DFT results

* Be at the bcc Mo Σ5 (310)[001] symmetric tilt GB, Γ = 1/0.78 atoms/nm²: r²SCAN (remark: only its sign was checked against measurements) Rice-Wang ΔW_sep per solute, most favorable free-surface site on either side of the fracture (< 0 embrittling) -0.33 eV, ΔW_sep per unit area with the solute on its preferred fracture surface, at the most stable site -0.07 J/m²
* bare rutile TiO2(110), ordered monolayer of the alcohol C18H38O (R-OH → RO* + H*, R = octadecyl, H* on a surface anion), 3.49 molecules per nm², 2 per cell: rev-vdW-DF2 (remark: sensitive to the slab's thickness; protons moved, so the layer isn't quite the equation's product) number of gauche defects in the tails 0 per cell, mean molecule–substrate bond count 1 per molecule, average O–Ti bond length (molecule–surface) 2.08 Å
* atomic fluorine occupying a subsurface interstice of the stepped Ir(211) facet, F coverage 5.5 atoms/nm² (4 per cell), most weakly bound atom at its most stable subsurface site within 2.15 Å of the surface, the rest staying adsorbed: r²SCAN+rVV10 on rescaled rev-vdW-DF2 geometries (remark: the same calculation in rev-vdW-DF2 missed its lab check on pure metals; a host atom moved far off its site; metastable, as a structure with a displaced host atom lies lower) energy referenced to fluorine adsorbed on the surface 4.88 eV
* polar Pca2₁ phase of ZrO2 with 6.25 cat.% In and compensating vacancies on 1.56% of O sites, film constrained in plane to the (001) net of the polar phase, biaxially strained by -2%, own lowest-energy orientation, alloy modeled by one Zr30In2O63 SQS: r²SCAN+rVV10 (remark: not checked against measurements) shortest cell edge in the pseudocubic setting 4.968 Å, intermediate axis length of the pseudocubic unit cell 5.164 Å, pseudocubic long-axis length 5.293 Å
* zero-bias (short-circuit) capacitor with Pt(110) contacts on both faces of a P42/nmc ZrO2(100) layer, 8 cation planes thick, clamped to the polar phase's lattice, pseudocubic indices, fourfold axis in the plane along the polar phase's long axis, fcc Pt strained to fit the film, abrupt single-domain model, at the narrower of its two interfaces: r²SCAN+rVV10 (remark: not checked against measurements; the electrode is strained by up to 5.3%; an electrode reconstructed) number of contacts from film O to electrode Pt, normalized by interface area 7.5 per nm², shortest O(film)–Pt(electrode) distance 2.03 Å, average O(film)–Pt(electrode) contact distance 2.06 Å, number of contacts from film Zr to electrode Pt, normalized by interface area 20.0 per nm², shortest Zr(film)–Pt(electrode) distance 2.79 Å, average Zr(film)–Pt(electrode) contact distance 3.22 Å
* initially clean Cu(111) surface with N at a coverage of 9.1 × 10¹⁴ cm⁻², recoil ejection of N from the surface, PKA: outermost N with 3 N–Cu bonds to the surface, E_PKA = 5.748 eV, direction: outward normal, cell: 0.66 nm², temperature: 0 K, one trajectory: r²SCAN molecular dynamics upward displacement of the N atom at 6.23 fs 0.54 Å, upward displacement of the N atom at 13.92 fs 1.06 Å, upward displacement of the N atom at 24.81 fs 1.58 Å, upward displacement of the N atom at 37.88 fs 2.00 Å, upward displacement of the N atom at 60.34 fs 2.50 Å, upward displacement of the N atom at 88.41 fs 3.00 Å
* non-crystalline In-Ga oxide of metal composition In:Ga = 3:1, O atom (bonded to 3 In; 1.50 Å from the defect) at an O vacancy holding two H (charge +2; as one H on metal and a hydroxyl; the missing O was bonded to 4 In; nearest metals In at 2.2 Å, In at 2.2 Å, In at 2.2 Å, In at 2.7 Å and In at 3.8 Å): r²SCAN (remark: such values missed their lab check; a learned potential made the glass) electric quadrupole coupling constant C_Q of the O-17 nucleus 4.34 MHz, EFG asymmetry parameter η 0.38
* NbAl3 (niobium trialuminide) [I4/mmm], platinum diffusion by exchange with a vacancy, substitutional on the Al site, paired with an Al vacancy, chemical potentials limited by the elemental phases or spontaneous vacancy formation, competing compounds neglected: RPBE on r²SCAN geometries (remark: the same calculation in r2SCAN missed its lab check; diffusion in real samples may be far faster) activation energy for diffusion including vacancy formation in the niobium-rich limit 3.72 eV, activation energy for diffusion including vacancy formation in the aluminum-rich limit 4.28 eV
* an O vacancy with added N near the interface of amorphous ZrO2 on amorphous Al2O3, 0.1 Å into the amorphous Al2O3 from interface 1: r²SCAN (remark: one site in one model; a metastable level in HSE06; the same calculation in HSE06 missed its lab check) ε(+2/+1) − E_VBM, a-ZrO2 1.13 eV, ε(+1/0) − E_VBM, a-ZrO2 1.07 eV
* InGaZnO4 in the R3m structure with 11.1% Sc occupancy of the In positions (dopant density 1.4×10²¹ cm⁻³), crystal with layered Ga/Zn ordering, ordered array of neutral dopants, undoped r2SCAN cell: r²SCAN (remark: not checked against measurements) average linear lattice expansion if the cell were free to relax -0.093 %, strain along the c axis if the cell were allowed to relax -0.078 %, in-plane lattice strain (⊥ c) on relaxing the cell -0.100 %, linear lattice strain per unit dopant concentration -0.68 Å3, computed ΔE_g from dopant-induced strain only 0.010 eV
* inward transport of atomic fluorine at the IrSi (011) facet terminated by silicon, b < a < c, 1.3×10¹⁴ F atoms/cm², inward from the best on-surface site to the best site in the top 2.15 Å: rev-vdW-DF2 + harmonic transition-state theory (remark: not checked against measurements; the saddle leads to a state with a displaced host atom) base-10 logarithm of the rate constant in s⁻¹ at 200 °C -46.8, base-10 logarithm of the rate constant in s⁻¹ at 300 °C -36.5, base-10 logarithm of the rate constant in s⁻¹ at 400 °C -29.2
* α-cristobalite SiO2(101) with 4.9 single Si-OH groups per nm², reaction O-Cr(C5H5)* + H2O → O-Cr(OH)* + CpH (co-reactant's ligand exchange; following O-H* + CrCp2 → O-Cr(C5H5)* + CpH; the grafted Cr is bonded to one O and one OH of the surface), periodic surface cell, 1.63 nm²: HSE06-D3(BJ)//r²SCAN+rVV10 (remark: r2SCAN+rVV10 missed its lab check on barriers; a lower path may exist) activation energy from the adsorbed state 1.09 eV, E_TS relative to separated reactants 0.26 eV, E_a,rev (from adsorbed products) 0.72 eV, max(E_j − E_i) over all states i and later states j of the reaction path, including the desorbed state 1.53 eV
* one V atom on free-standing monolayer 1T-PtSe2 with one Pt vacancy, where it lands from below: r²SCAN+rVV10 (remark: this method missed its lab check) out-of-plane position relative to the sheet center plane -1.29 Å
* ferroelectric LiTaO3 [R3c], Au on Ta's site: HSE06 lowest stable defect charge state -4 e
* reaction NiCp(NO)* → Ni(NO)* + (Cp)* on Al/Ni-terminated NiAl(110) precovered with 3.0 (Cp) per nm², cell cross-section 1.64 nm^2: harmonic transition-state theory on RPBE//rev-vdW-DF2 (remark: a lower path may have been missed; only an estimate, as no saddle converged; may be too fast, as any rise to the separated fragments isn't counted; the reactant is unbound in this method, so this means little) base-10 logarithm of the forward reaction rate constant in s⁻¹ at 200 °C -4.7, base-10 logarithm of the forward reaction rate constant in s⁻¹ at 300 °C -1.2, base-10 logarithm of the forward reaction rate constant in s⁻¹ at 400 °C 1.2
* zinc-blende ZnSe [F-43m], In on Zn's site next to a vacancy of Se, charge -1, atom: In with 3 Zn at 2.73 to 3.24 Å and 3 Se at 2.79 to 3.05 Å, part of the defect: HSE06 ΔSCF on r²SCAN geometries (remark: such values missed their lab check, which had only other elements) In 3d binding energy minus that of indium substituting for zinc in charge state +1 -1.46 eV